Calculated properties

Calculations on the band of the torsion of OH bonded to Si (the lower in wavenumber of 2 such; one mode per cell) at the reacting site after the step O-H* + HfCl4 → O-HfCl3* + HCl on amorphous SiO2 with 4.1 OH per nm² (1.5 nm² cell) with DFT (PBEsol) (remark: not checked against measurements; one small patch, and a learned potential made the glass; the product may have lower forms; less sure, as it couples to atoms that were held; rough, from few k-points) yield an I<sub>IR</sub> per cell (in-plane, x + y) of 130 km/mol. With DFT (PBEsol), we obtain for the band of the rock of NH2 bonded to Si (the lower in wavenumber of 2 such; one mode per cell) at the reacting site after the step N-H* + HfCp(NMe2)3 → N-Hf(C5H5)(NMe2)2* + HNMe2 on (0001) face of beta-Si<sub>3</sub>N<sub>4</sub> carrying 6.0 NH<sub>2</sub> sites and 6.0 NH sites per nm² (simulation cell of 1.5 nm²) (remark: not checked against measurements; the product may have lower forms; less sure, as it couples to atoms that were held) an IR intensity per cell from the dynamic dipole normal to the surface of 1.3 km/mol. With rev-vdW-DF2, we obtain for the band of the symmetric Ge-H stretch of GeH3 bonded to Ge (one mode per cell) at the reacting site after the step GeH4(g) → GeH3* + H* (at the two atoms of one dimer (bare Si and bare Ge)) on Si(001)-2×1 with adsorbed H on all spectator sites (simulation cell of 2.4 nm²) (remark: not checked against measurements; the product may have lower forms) an IR intensity per cell from the dynamic dipole normal to the surface of 29 km/mol. Calculations on the band of the bend of GeH bonded to two Ge and Si (2 modes per cell) at the reacting site after the step Si-H* + Hf(NMe2)4 → Si-Hf(NMe2)3* + HNMe2 on hydrogen-covered (100) face of Si<sub>0.5</sub>Ge<sub>0.5</sub> (2×1 phase, one H bound to each dimer atom) (simulation cell of 1.2 nm²) with DFT (PBEsol) (remark: not checked against measurements; one random arrangement of the alloy; the product may have lower forms; rough, from few k-points) yield an I<sub>IR</sub> per cell (in-plane, x + y) of 850 km/mol. Calculations on the band of the bend of SiH bonded to two Ge and Si (2 modes per cell) at the reacting site after the step Si2H6(g) → Si2H5* + H* (at the two atoms of one dimer (bare Si and bare Si)) on clean Si0.25Ge0.75(001)-2×1 (simulation cell of 2.5 nm²) with DFT (PBEsol) (remark: not checked against measurements; the product may have lower forms) yield an IR intensity per cell from the dynamic dipole normal to the surface of 0.1 km/mol. Calculations on the band of the antisymmetric N-C stretch of CH3 bonded to N (mixed with the skeletal bend at Ge bonded to three Ge and N; rock of CH3 bonded to N; one mode per cell) at the reacting site after the step Ge-H* + SiMe3(NMe2) → Ge-NMe2* + SiHMe3 on Ge(100)-(2×1)-H phase with all dimers doubly occupied as H–Ge–Ge–H (simulation cell of 1.3 nm²) with DFT (PBEsol) (remark: not checked against measurements; the product may have lower forms; rough, from few k-points) yield an I<sub>IR</sub> per cell (in-plane, x + y) of 190 km/mol. With rev-vdW-DF2, we obtain for the band of the skeletal bend at Mo bonded to five C and O (mixed with the skeletal bend at O bonded to C and Hf; skeletal bend at C bonded to Mo and O; the 3rd highest in wavenumber of 3 such; one mode per cell) at the reacting site after the step Mo(CO)6 → Mo(CO)5* + CO on hydroxylated monoclinic HfO2(-111), with 2.3 terminal OH and 2.3 bridging OH per nm² (1.3 nm² cell) (remark: not checked against measurements; the product may have lower forms) an IR intensity per cell from the dynamic dipole normal to the surface of 2.3 km/mol. With rev-vdW-DF2, we obtain for the band of the O-H stretch of weakly hydrogen-bonded OH bonded to Al (the higher in wavenumber of 2 such; one mode per cell) on AlN(0001) with 0.75 ML OH and 0.25 ML H<sub>2</sub>O on the top-layer Al atoms (simulation cell of 1.0 nm²) (remark: not checked against measurements; the slab has an unscreened polarization field) an IR intensity per cell from the dynamic dipole normal to the surface of 4.6 km/mol.